DFT results

Q: What does DFT (r2SCAN) give for S on C's site next to a vacancy of C in 4H-SiC [P63mc] (on the hexagonal site of C and the quasi-cubic site of C, net spin 1 μB at charge +3 and 0 μB at charge +2) (remark: the pair isn't bound at some charges; such barriers missed their lab check, and real ones can be far lower)?
A: The Marcus barrier for electron capture in charge state +3 is 1.54 eV, the classical hole capture barrier at charge +2 from the configuration coordinate diagram is 0.04 eV and the Marcus barrier for valence-band hole capture by the +2 charge state is 0.04 eV.

Task: estimate the DD-r2SCAN result for the Mn–Ga complex (Mnᵢ–Ga_{Si}) in c-Si (total spin moment of 5 μB in the +1 charge state and 4 μB in the 0 charge state) (remark: such barriers missed their lab check, and real ones can be far lower).
Answer: Marcus barrier for electron capture in charge state +1 0.29 eV, classical hole capture barrier at charge 0 from the configuration coordinate diagram 1.43 eV and Marcus barrier for valence-band hole capture by the 0 charge state 1.65 eV

Q: What does DFT (r2SCAN) give for Li on Ga's site next to a vacancy of O in β-Ga2O3 [C2/m] (on the Ga site with 4 O neighbours at a mean 1.84 Å and the O site with 3 Ga neighbours at a mean 1.91 Å, net spin 1 μB at charge +1 and 0 μB at charge 0) (remark: from an extrapolated curve; such barriers missed their lab check, and real ones can be far lower)?
A: The Marcus barrier for electron capture in charge state +1 is 0.92 eV.